{"compound": "NiSi", "space_group": "Pnma", "system": "randomly placed Ru atoms on Ni sites, 6.2 per 100 lattice sites, or 12% of the Ni sites", "method": "DFT-PBEsol", "remark": "a cell changed shape, which a film might not allow", "density [g/cm³]": 6.32, "volume change from the perfect crystal with as many sites (uncertain by 0.5 points or more) [%]": 2.2}
{"compound": "W", "space_group": "Im-3m", "system": "chlorine atoms randomly occupying tungsten lattice sites, concentration of 3.0 per 100 host sites", "method": "DFT-PBEsol", "density [g/cm³]": 19.2, "volume change from the perfect crystal with as many sites (uncertain by 0.5 points or more) [%]": 0.0}
{"compound": "Ru", "space_group": "P63/mmc", "system": "randomly placed V atoms on Ru sites, 12.0 per 100 lattice sites", "method": "DFT-PBEsol", "density [g/cm³]": 12.0, "volume change from the perfect crystal with as many sites (uncertain by 0.5 points or more) [%]": -0.2}